Computed values

Task: estimate the r2SCAN+rVV10 result for an O atom (in C5H2F6O2; bonded to H and C; accepting an H bond from O, donating an H bond to O) of reacted hexafluoroacetylacetone (enol) (inserted into a surface Si-Si bond) on Si(100)-2×1 surface saturated with H–Si–Si–OH dimers, all oriented the same way within a row (coverage 0.85 × 10¹⁴ cm⁻²) (remark: other products may be lower).
Answer: O-H bond distance 0.98 Å, O-C bond distance 1.35 Å, H-bond distance as acceptor, measured to the H on the donor O 1.90 Å, H···acceptor distance of the hydrogen bond donated to O 1.80 Å and height above the topmost non-hydrogen atom of the adsorbate-free surface 1.7 Å

Q: What does r2SCAN+rVV10 give for a surface O atom (bonded to H and 3 Mg, and to Mg of the adsorbate; 0.1 Å above the adsorbate-free surface's top heavy atom; one of 2 alike) beside the adsorbed product of the step O-Mg(C5H5)* + H2O → O-Mg(OH)* + CpH (earlier: MgCp2 binds at O-H and loses Cp as CpH) on hydroxylated MgO(111), with 13.1 bridging OH per nm² (coverage 1.09 per nm²) (remark: the product may have lower forms)?
A: The O-H bond distance is 0.96 Å, the O-Mg bond length (min) is 2.08 Å, the longest O–Mg bond length is 2.12 Å and the O–Mg bond length to the adsorbate is 2.06 Å.

Task: estimate the r2SCAN+rVV10 result for a surface O atom (bonded to H and 2 Hf; 0.1 Å above the adsorbate-free surface's top heavy atom) beside reacted hexafluoroacetylacetone (enol) (split into C5HF6O2 (on Hf) and H (on O)) on clean monoclinic HfO2(-111) surface (coverage 0.76 × 10¹⁴ cm⁻²) (remark: other products may be lower).
Answer: O-H bond distance 0.96 Å, O-Hf bond length (min) 2.16 Å and longest O–Hf bond length 2.20 Å

Q: What does r2SCAN+rVV10 give for an O atom (in OH; bonded to H, and to Si of the surface; donating an H bond to N) of reacted atomic O (turned into OH (with H from the slab, on Si)) on β-Si3N4(0001) with 6.0 Si-H and 6.0 NH per nm² (coverage 0.67 × 10¹⁴ cm⁻²) (remark: other products may be lower)?
A: The O-H bond distance is 0.97 Å, the adsorbate–surface O–Si bond length is 1.64 Å, the H···acceptor distance of the hydrogen bond donated to N is 2.01 Å and the height above the topmost non-hydrogen atom of the adsorbate-free surface is 1.2 Å.

Task: estimate the r2SCAN+rVV10 result for a surface O atom (bonded to H and 2 Al, and to Zr of the adsorbate; donating 2 H bonds to O; level with the adsorbate-free surface's top heavy atom; one of 3 alike) beside intact adsorbed ZrBr4 on (0001)-oriented α-Al2O3 with its surface hydroxylated to 15.3 bridging OH per nm² (coverage 0.73 × 10¹⁴ cm⁻²).
Answer: O-H bond distance 0.99 Å, O-Al bond length (min) 1.90 Å, longest O–Al bond length 2.01 Å, O–Zr bond length to the adsorbate 2.28 Å and shortest H···acceptor distance for H-bonds donated to O 2.01 Å

Task: estimate the r2SCAN+rVV10 result for a surface O atom (bonded to H and 2 Zn; accepting an H bond from O; 1.8 Å below the surface's top heavy atom; one of 2 alike) of InGaZnO4 (amorphous, 6.9 surface OH per nm²) (remark: one small patch, and a learned potential made the glass; the surface is metastable, as it has a lower form).
Answer: O-H bond distance 0.96 Å, O-Zn bond distance 1.98 Å and H-bond distance as acceptor, measured to the H on the donor O 1.82 Å

Task: estimate the r2SCAN+rVV10 result for a surface O atom (bonded to H and 2 Zr; 0.1 Å above the adsorbate-free surface's top heavy atom) beside reacted hexafluoroacetylacetone (enol) (split into C5HF6O2 (on Zr) and H (on O)) on clean monoclinic ZrO2(-111) surface (coverage 0.75 × 10¹⁴ cm⁻²) (remark: other products may be lower).
Answer: O-H bond distance 0.97 Å, O-Zr bond length (min) 2.18 Å and longest O–Zr bond length 2.21 Å

Q: What does r2SCAN+rVV10 give for an O atom (bonded to H and O; donating an H bond to O) of intact adsorbed H2O2 on half-monolayer (2×1) phase of O in triply coordinated sites on Mo(110) (coverage 0.89 × 10¹⁴ cm⁻²) (remark: at best metastable, as a reacted form is lower)?
A: The O-H bond distance is 0.98 Å, the bonded O–O distance is 1.47 Å, the H···acceptor distance of the hydrogen bond donated to O is 2.17 Å and the height above the topmost non-hydrogen atom of the adsorbate-free surface is 1.3 Å.

Q: What does r2SCAN+rVV10 give for an O atom (in C4H11O2Si; bonded to H and Si; accepting an H bond from O, donating an H bond to O) of the adsorbed product of the step O-Si(nPr)(OMe)2* + H2O → O-Si(nPr)(OH)(OMe)* + MeOH (earlier: Si(nPr)(OMe)3 binds at O-H and loses OMe as MeOH) on SiO2 (amorphous, 4.1 surface OH per nm²) (coverage 0.69 × 10¹⁴ cm⁻²) (remark: one small patch, and a learned potential made the glass; the surface is metastable, as it has a lower form; the product may have lower forms)?
A: The O-H bond distance is 0.98 Å, the O-Si bond distance is 1.65 Å, the H-bond distance as acceptor, measured to the H on the donor O is 1.71 Å, the H···acceptor distance of the hydrogen bond donated to O is 1.83 Å and the height above the topmost non-hydrogen atom of the adsorbate-free surface is 0.4 Å.

Task: estimate the r2SCAN+rVV10 result for a surface O atom (bonded to H and 3 In; 0.3 Å below the surface's top heavy atom; one of 3 alike) of surface-hydroxylated bixbyite-structured In2O3(111) bearing 3.4 bridge-bonded OH per nm².
Answer: O-H bond distance 0.96 Å, O-In bond length (min) 2.28 Å and longest O–In bond length 2.43 Å

Q: What does r2SCAN+rVV10 give for an O atom (bonded to H and C; donating an H bond to N) of intact adsorbed HCOOH on clean AlN(10-10) surface (coverage 1.08 × 10¹⁴ cm⁻²) (remark: at best metastable, as a reacted form is lower)?
A: The O-H bond distance is 0.98 Å, the O-C bond distance is 1.40 Å, the H···acceptor distance of the hydrogen bond donated to N is 2.11 Å and the height above the topmost non-hydrogen atom of the adsorbate-free surface is 2.0 Å.

Task: estimate the r2SCAN+rVV10 result for an O atom (bonded to H and C) of gaseous 1-dimethylamino-2-propanol (Hdmap) (molecule in isolation).
Answer: O-H bond distance 0.97 Å and O-C bond distance 1.42 Å

Task: estimate the r2SCAN+rVV10 result for an O atom (bonded to H and C, and to Zn of the surface; donating an H bond to O) of intact adsorbed MeOH on hydroxylated wurtzite ZnO(0001), with 5.6 bridging OH per nm² (coverage 0.92 per nm²) (remark: the slab has an unscreened polarization field; a bond of the surface opens).
Answer: O-H bond distance 1.06 Å, O-C bond distance 1.42 Å, adsorbate–surface O–Zn bond length 2.04 Å, H···acceptor distance of the hydrogen bond donated to O 1.42 Å and height above the topmost non-hydrogen atom of the adsorbate-free surface 0.7 Å

Q: What does r2SCAN+rVV10 give for an O atom (in H2O2; bonded to H and O; donating an H bond to O) of reacted O3 (split into H2O2 (with H2 from the slab, on Ru) and O (on Ru)) on Ru(0001), with a full layer of H in fcc hollows (coverage 0.99 per nm²) (remark: other products may be lower)?
A: The O-H bond distance is 0.99 Å, the bonded O–O distance is 1.45 Å, the H···acceptor distance of the hydrogen bond donated to O is 1.70 Å and the height above the topmost non-hydrogen atom of the adsorbate-free surface is 3.3 Å.

Task: estimate the r2SCAN+rVV10 result for an O atom (bonded to 2 H, and to Ti of the surface) of intact adsorbed H2O on clean C54-TiSi2(001) (coverage 0.64 × 10¹⁴ cm⁻²) (remark: the thin slab distorts; the surface is metastable, as it has a lower form).
Answer: O-H bond distance 0.97 Å, adsorbate–surface O–Ti bond length 2.20 Å and height above the topmost non-hydrogen atom of the adsorbate-free surface 2.2 Å

Task: estimate the r2SCAN+rVV10 result for an O atom (bonded to H and C) of intact adsorbed EtCOOH on clean NiAl(110) surface (coverage 1.08 × 10¹⁴ cm⁻²).
Answer: O-H bond distance 1.01 Å, O-C bond distance 1.30 Å and height above the topmost non-hydrogen atom of the adsorbate-free surface 3.0 Å

Q: What does r2SCAN+rVV10 give for a surface O atom (bonded to H and Sn; accepting an H bond from O; level with the surface's top heavy atom; one of 6 alike) of hydroxylated rutile SnO2(110), with 4.7 terminal OH and 4.7 bridging OH per nm²?
A: The O-H bond distance is 0.97 Å, the O-Sn bond distance is 2.02 Å and the H-bond distance as acceptor, measured to the H on the donor O is 1.73 Å.

Task: estimate the r2SCAN+rVV10 result for an O atom (in OH; bonded to H, and to Si of the surface) of reacted acetic acid (split into C2H3O (on Ni and Si) and OH (on Si)) on bare NiSi(010), in the setting Pnma, whose b is the shortest axis (coverage 0.89 per nm²) (remark: the thin slab distorts; the surface is metastable, as it has a lower form; other products may be lower).
Answer: O-H bond distance 0.96 Å, adsorbate–surface O–Si bond length 1.65 Å and height above the topmost non-hydrogen atom of the adsorbate-free surface 1.7 Å